Computed values

Within transition-state theory on rev-vdW-DF2//r2SCAN+rVV10 (no better than guessing on published processes), the initial uptake of HfCl4 after the inhibitor acetylacetone (enol) (100 Pa; a full layer wherever it stays) on pristine W(110) compared with an amorphous Si3N4 surface carrying 4.3 NH2 and 4.3 NH groups per nm² (precursor at 10 Pa) (remark: this method missed its lab check on sticking probabilities; first steps on ideal surfaces, not a film's selectivity; one patch of a glass that a learned potential made; the limits are for a further step that takes 1 s or no time; the slab has a lower form; this approach missed its lab check on selectivity; uptake on Si3N4 may be too high; uptake on W(110) is rough) is found to have a minimum log10 ratio of the uptake rate on W(110) to that on Si3N4 at 150 °C of -18.6, a minimum log10 ratio of the uptake rate on W(110) to that on Si3N4 at 250 °C of -18.5, a minimum log10 ratio of the uptake rate on W(110) to that on Si3N4 at 350 °C of -18.3, a maximum log10 ratio of uptake rates, W(110) over Si3N4, at 150 °C (upper bound) of -10.7, a maximum log10 ratio of uptake rates, W(110) over Si3N4, at 250 °C (upper bound) of -9.6 and a maximum log10 ratio of uptake rates, W(110) over Si3N4, at 350 °C (upper bound) of -8.8.